Calculated properties

When Co₂Al₃ intermetallic (#164) (fixed Co₂Ga₃ cell) is calculated with LDA (VWN), the N(E) within ~0.2 eV of E_F is 0.783 states/eV per atom. We ran r²SCAN on HfTa₂C (hafnium tantalum carbide) (#65) (uniaxial strain ∥ [100]: +2%) and found that its N(E) within ~0.2 eV of E_F is 0.482 states/eV per atom, its average Fermi velocity is 4.662 10⁵ m/s, its elastic strain energy is 5.905 meV atom⁻¹ and its longitudinal stress in uniaxial tension (+) or compression (−) is 5.938 GPa. We ran GGA-PBEsol on PbCdTe₂ (lead cadmium telluride) (#123) and found that its N(E) within ~0.2 eV of E_F is 0.352 states/eV per atom. When Ba2ScBiN6 (P4/mmm) is calculated with AM05, the N(E) within ~0.2 eV of E_F is 1.059 states/eV per atom. We ran GGA-PBEsol on TiSi2-type TiGe₂ (biaxially strained by +0.5% in the (010) plane) and found that its N(E) within ~0.2 eV of E_F is 0.365 states/eV per atom, its elastic strain energy is 0.875 meV atom⁻¹ and its mean in-plane stress (negative in compression) is 1.796 GPa. When Sr4CaZn (P4/mmm) (-2.4% biaxial strain in the (001) plane) is calculated with PBEsol+D3(BJ), the N(E) within ~0.2 eV of E_F is 1.149 states/eV per atom. We ran LDA on RuPd3Ge4 (Pm) (+3% biaxial strain in the (001) plane) and found that its N(E) within ~0.2 eV of E_F is 0.435 states/eV per atom. We ran r²SCAN on NbNiMo₄ intermetallic (#65) and found that its N(E) within ~0.2 eV of E_F is 1.087 states/eV per atom, its Voigt–Reuss–Hill shear modulus is 74.69 GPa, its aggregate Young's modulus Y (VRH) is 202.1 GPa, its ν_H is 0.353, its longitudinal sound speed in the polycrystalline material is 5.825 km/s and its speed of sound (shear waves, polycrystal) is 2.777 km/s. We ran r²SCAN on ordered Ba₀.₅Ca₀.₅Mn₂As₂ (#6) (remark: not the ground state) and found that its N(E) within ~0.2 eV of E_F is 0.344 states/eV per atom, its spin polarisation in the vicinity of the Fermi level is 54.77 % and its maximum local spin moment is 4.256 μ_B. When Y3Zn4Al2 (C2/m) is calculated with r2SCAN+SOC, the N(E) within ~0.2 eV of E_F is 0.579 states/eV per atom. When Mn₃FePd₄ intermetallic (#10) (biaxially strained by -0.5% in the (001) plane) is calculated with r²SCAN, the N(E) within ~0.2 eV of E_F is 0.471 states/eV per atom, the spin polarisation in the vicinity of the Fermi level is -50.43 % and the maximum local spin moment is 4.048 μ_B. When CuInSn₂O₆ (copper indium tin oxide) (#146) (uniaxial strain ∥ [0001]: -3%) is calculated with GGA-PBEsol, the N(E) within ~0.2 eV of E_F is 0.730 states/eV per atom, the elastic strain energy is 4.025 meV atom⁻¹ and the longitudinal stress in uniaxial tension (+) or compression (−) is -3.150 GPa. We ran SG4 on YRu₂Cd₃ intermetallic (#191) and found that its N(E) within ~0.2 eV of E_F is 1.011 states/eV per atom. We ran HSE06+D3(BJ) on Ge₃S₂Te₄ (#156) (fixed Hf₃S₂Te₄ cell) and found that its N(E) within ~0.2 eV of E_F is 0.361 states/eV per atom. We ran r²SCAN on TaZrW₂C₃ (tantalum zirconium tungsten carbide) (#160) and found that its N(E) within ~0.2 eV of E_F is 0.401 states/eV per atom. We ran LDA on Re₃Se₂Te₄ (#187) and found that its N(E) within ~0.2 eV of E_F is 1.078 states/eV per atom and its maximum local spin moment is 0.001 μ_B. We ran v2-sregTM on W2CoPtNi2 (P4mm) and found that its N(E) within ~0.2 eV of E_F is 0.971 states/eV per atom, its spin polarisation in the vicinity of the Fermi level is -22.81 % and its maximum local spin moment is 1.149 μ_B. When ordered Sn₀.₅Si₃.₅C (#8) (biaxially strained by +1.6% in the (001) plane) is calculated with GGA-PBEsol, the N(E) within ~0.2 eV of E_F is 0.059 states/eV per atom, the elastic strain energy is 5.722 meV atom⁻¹ and the mean in-plane stress (negative in compression) is 3.380 GPa. When RaCrS2 (P4/nmm) (+3% biaxial strain in the (001) plane) is calculated with GGA-PBEsol, the N(E) within ~0.2 eV of E_F is 0.198 states/eV per atom, the spin polarisation in the vicinity of the Fermi level is 86.44 %, the maximum local spin moment is 3.452 μ_B, the magnetocrystalline anisotropy energy (positive for an easy axis) is 0.084 meV atom⁻¹, the magnetocrystalline anisotropy constant K (K > 0 for an easy axis) is 0.535 MJ/m³ and the orbital moment of the most magnetic element is -0.025 μ_B. When antiperovskite Sc3InN (Pm-3m) (at 3 GPa) is calculated with r2SCAN-L, the N(E) within ~0.2 eV of E_F is 0.489 states/eV per atom. We ran GGA-PBEsol on Mn2AgAl3 (P4/mmm) (-4.5% uniaxial strain along [001], other dimensions held) and found that its N(E) within ~0.2 eV of E_F is 0.550 states/eV per atom, its spin polarisation in the vicinity of the Fermi level is -41.90 %, its maximum local spin moment is 1.880 μ_B, its magnetocrystalline anisotropy energy (positive for an easy axis) is 0.083 meV atom⁻¹, its magnetocrystalline anisotropy constant K (K > 0 for an easy axis) is 1.018 MJ/m³ and its orbital moment of the most magnetic element is 0.030 μ_B. We ran WC on MAX-phase Nb₂GaC and found that its N(E) within ~0.2 eV of E_F is 0.437 states/eV per atom. When TiIr intermetallic (#123) (uniaxial strain ∥ [110]: +1.6%) is calculated with AM05, the N(E) within ~0.2 eV of E_F is 0.991 states/eV per atom and the average Fermi velocity is 4.186 10⁵ m/s. When Sr₃Cd₂O₅ (strontium cadmium oxide) (#71) (fixed Sr₃Cu₂O₅ cell) is calculated with GGA-PBEsol, the N(E) within ~0.2 eV of E_F is 0.170 states/eV per atom. We ran WC on Pt₂MoTeSe₅ (#8) and found that its N(E) within ~0.2 eV of E_F is 0.384 states/eV per atom. When MnTe (manganese telluride) (#129) is calculated with HSE06 (remark: not the ground state), the N(E) within ~0.2 eV of E_F is 0.425 states/eV per atom, the spin polarisation in the vicinity of the Fermi level is -27.01 % and the maximum local spin moment is 4.037 μ_B. Measurements on MnTe (NiAs type, P63/mmc) find an ordered moment of 5 μB (for Mn). When AuNiSn4 (I-4m2) is calculated with GGA-PBEsol, the N(E) within ~0.2 eV of E_F is 0.491 states/eV per atom. When HfPt2 (I4/mmm) is calculated with r²SCAN, the N(E) within ~0.2 eV of E_F is 0.501 states/eV per atom and the average Fermi velocity is 4.675 10⁵ m/s. When Sc2IrAgAl4 (Amm2) (-1.5% biaxial strain in the (010) plane) is calculated with TM, the N(E) within ~0.2 eV of E_F is 0.456 states/eV per atom. When Co₂Pd₂Cu₃ intermetallic (#44) (uniaxial strain ∥ [100]: +1%) is calculated with r²SCAN, the N(E) within ~0.2 eV of E_F is 0.645 states/eV per atom, the spin polarisation in the vicinity of the Fermi level is -54.71 %, the maximum local spin moment is 2.164 μ_B, the elastic strain energy is 0.211 meV atom⁻¹ and the longitudinal stress in uniaxial tension (+) or compression (−) is 0.795 GPa. When Ni₅LiP (nickel lithium phosphide) (#123) is calculated with GGA-PBEsol, the N(E) within ~0.2 eV of E_F is 1.079 states/eV per atom, the spin polarisation in the vicinity of the Fermi level is -21.55 % and the maximum local spin moment is 0.162 μ_B. When NbPt₂ intermetallic (#227) is calculated with LDA, the N(E) within ~0.2 eV of E_F is 1.131 states/eV per atom.